At the r2SCAN molecular dynamics level, one impact of a neutral 25 eV Ar atom on hydroxylated monoclinic HfO2(-111), with 2.3 terminal OH and 2.3 bridging OH per nm², after adding 3.1 HF per nm² (at normal incidence onto a 0 K slab, aimed 0.1 Å from the highest Hf, flight line 0.69 Å from F (height 0.3 Å above the top) and 0.10 Å from Hf (depth 1.6 Å below the top)) (remark: not checked against measurements; the total energy wasn't well conserved; one trajectory, not a mean) shows a kinetic energy of the reflected Ar of 1.77 eV, a share of its energy that the reflected Ar keeps of 7.1 %, a kinetic energy of the H2O ejected from the front of 3.50 eV, a rotational and vibrational kinetic energy of the H2O ejected from the front (as it comes clear) of 0.28 eV, a kinetic energy of the HF ejected from the front of 0.43 eV and a rotational and vibrational kinetic energy of the HF ejected from the front (as it comes clear) of 0.03 eV.

According to optB88-vdW//rev-vdW-DF2, the reaction Ir(C2H4)2(Cp)* + O* → Ir(C2H4)2* + cyclo[CH(O)CHCHCHCH]* on Ir(211) (remark: this method puts whole depositions too far uphill; an adsorbate's ring lies on the surface, and has nearly left its metal) has a reaction energy (each species adsorbed separately) of 0.07 eV.

At the optB86b-vdW level, an antiparallel bilayer of MgBr2 on SnSe2 in AbC CbA stacking (sites lettered from the bottom, anions in capitals, strained to a common lattice) (remark: not checked against measurements; sensitive to the choice of valence shells) shows an energy relative to AbC AcB stacking of 62.81 meV per unit cell and an interlayer spacing between the facing atomic planes of 3.816 Å.

At the r2SCAN+rVV10//rev-vdW-DF2 level, the COOH* → CO$_{2}$* + H* step on a θ-CuAl$_{2}$(101) slab with mixed Al/Cu termination (remark: the same calculation in rev-vdW-DF2 missed its lab check) shows an activation barrier from the adsorbed reactant of 1.04 eV.

According to RPBE//r2SCAN+rVV10, the reaction NH3(g) + H* → NH2* + H2(g) (exchange with a surface group; the molecule's H atom bonds to the surface group's H atom, and the rest of the molecule stays on the surface) at a surface In atom on hydrogen-terminated InN(0001) surface (three out of four top-layer atoms carry H, 1.30 nm² simulation cell) (remark: not checked against measurements; a higher saddle may lie on the way; the barrier may be largely the molecule's release from another site; the saddle covers only a later part of the step; the saddle may be that of another motion) has an activation barrier (from the adsorbed state) of 1.24 eV and a transition-state energy (relative to the separated reactants) of 0.27 eV.

According to r2SCAN, Cu impurity at the Sigma 3 (111) symmetric tilt boundary about [1-10] in bcc Ta (0.76 nm² per solute atom) (remark: not checked against measurements; the host has moments that may be an artifact) has a free-surface segregation energy from a substitutional site in bulk Ta (negative if bound) (solute at its most stable site on either fracture surface) of -1.34 eV.

At the r2SCAN with HSE06 band edges level, a Ru interstitial in ordered In$_{0.25}$Al$_{0.75}$P (P-43m, cubic) (ordered alloy) (remark: a lower state may be missing) shows a highest stable charge of 2 e and a lowest stable charge of -2 e.

According to r2SCAN+rVV10//rev-vdW-DF2, SiH2Cl2 adsorbed on Si-terminated PtSi(011) (axes b < a < c) precovered with 3.8 CH3 per nm² (1.58 nm² cell) (remark: the same calculation in rev-vdW-DF2 missed its lab check on clean surfaces) has an adsorption energy (negative if bound) of -0.45 eV and a change in adsorption energy from the clean surface (positive if weaker) of -0.05 eV.

According to harmonic transition-state theory on rev-vdW-DF2, breakdown of Mo(C$_{6}$H$_{6}$)$_{2}$ already adsorbed on molybdenum (110) into Mo(C$_{6}$H$_{6}$)* and C$_{6}$H$_{6}$* (remark: this method missed its lab check on barriers; an adsorbate's ring lies on the surface, and has nearly left its metal; the path may rise further; only an estimate, as no saddle converged) has a log10 of the backward rate constant in s⁻¹ (300 °C, per site at unit coverages) of -18.0.

According to r2SCAN, a free-standing 2.29 nm thick (110) film of Os1 Si1 (Pm-3m, cubic) (11-layer slab) (remark: this method missed its lab check on elements' work functions) has a work function of 5.09 eV.

According to r2SCAN, a Zn atom (bonded to 5 O; 3.86 Å from the defect) at interstitial H (charge -1; as a hydroxyl; nearest metals Zn at 2.2 Å, In at 2.5 Å, Zn at 2.5 Å, Zn at 2.6 Å and Zn at 2.7 Å) in amorphous In-Zn oxide (In:Zn = 1:2) (remark: not checked against measurements; a learned potential made the glass; it may ionize in a larger cell; metals trap two of the electrons, and in HSE06 such forms are almost never as stable as charge +1; includes a lasting rearrangement of the glass; without the cell's charged background, about 0.2 eV higher per unit of positive charge; with the core hole its sign may differ) has an initial-state Zn 1s binding-energy shift (relative to its element's mean in the defect-free film) of -0.19 eV and an initial-state Zn 1s binding-energy shift (relative to the same atom without the defect) of -0.02 eV.

According to r2SCAN+rVV10, (0001)-oriented wurtzite-type Zn$_{0.67}$Mg$_{0.33}$O between Hf(0001) electrodes at zero bias (single-domain film 8 cation planes thick, less abundant cation ordered in zigzag chains, hexagonal close-packed hafnium strained to match the film) (remark: this method missed its lab check; an interface reacted; a band edge is near the Fermi level in r2SCAN+rVV10, so carriers may spill into the film; includes any change in the interface's bonding) has a change in the electron barrier on polarization switching (pointing away from the electrode minus toward it) of -0.21 eV and an effective screening length of -0.011 Å.

According to HSE06, the Mg-Si pair (Mg$_\text{Si}$–Si$_\text{C}$) in 4H-SiC (P6$_{3}$mc, hexagonal) (most stable geometry for each charge state) (remark: not checked against measurements) has a relaxation volume (charge -1, Fermi level at the valence band top) of 20.1 Å³, a relaxation volume (charge -1, Fermi level at the conduction band bottom) of 19.7 Å³, a slope of the formation energy with tensile biaxial strain in the (001) plane (charge -1, Fermi level at the valence band top) of -667 meV/% and a slope of the formation energy with tensile strain under uniaxial stress along [100] (charge -1, Fermi level at the valence band top) of -264 meV/%.

At the rev-vdW-DF2 level, the reaction AlH(Cp)* → Al(Cp)* + H* on Al-terminated NiAl(100) (remark: this method missed its lab check; an adsorbate's ring lies on the surface, and has nearly left its metal) shows an activation barrier from the adsorbed reactant of 0.64 eV.

According to optB88-vdW//rev-vdW-DF2, H$_{2}$ on Al/Ir-terminated IrAl(110) with 8.8 preadsorbed Cl atoms/nm² (in-plane cell area 1.02 nm²) (remark: the same calculation in rev-vdW-DF2 missed its lab check on clean surfaces) has an adsorption energy (negative if bound) of -0.07 eV.

According to LAK on r2SCAN geometries, an O atom (bonded to 3 Ga at 1.86 to 1.90 Å) (the highest in coupling of 3 such) in amorphous gallium-zinc oxide (5:1 Ga:Zn) (pristine structure from quench run 7) (remark: such values missed their lab check; a learned potential made the glass) has a quadrupole coupling C_Q of ¹⁷O of 5.83 MHz.